[ωB97M-V//ωB97X-D3(BJ)] gaseous Cu(nacnac)(CO), name: carbonyl(N,N'-dimethyl-2,4-pentanediiminato)copper: ΔE_relax (cation, neutral geometry → cation geometry) = -0.12 eV
[ωB97M-V//ωB97X-D3(BJ)] gaseous SiMe3Cl, name: chlorotrimethylsilane: ΔE_relax (cation, neutral geometry → cation geometry) = -0.72 eV
[ωB97M-V//ωB97X-D3(BJ)] gaseous Ga(iPr), name: isopropylgallium: ΔE_relax (cation, neutral geometry → cation geometry) = -0.31 eV
[ωB97M-V//ωB97X-D3(BJ)] gaseous InMe2(dmp), name: (3-dimethylaminopropyl)dimethylindium (DADI): ΔE_relax (cation, neutral geometry → cation geometry) = -1.04 eV